{"formula": "IrPt4Ni7", "sg": "P-3m1", "xc": "r²SCAN", "density of states within about 0.4 eV of the Fermi level [states/eV per atom]": 0.960, "spin polarisation near the Fermi level [%]": -50.49, "largest spin moment on one atom [μB]": 0.945}
{"formula": "InMg3", "sg": "P63/mmc", "case": "neutral missing Mg atom (VMg), supercell of 24 atoms", "xc": "HSE", "density of states within about 0.4 eV of the Fermi level [states/eV per atom]": 0.352}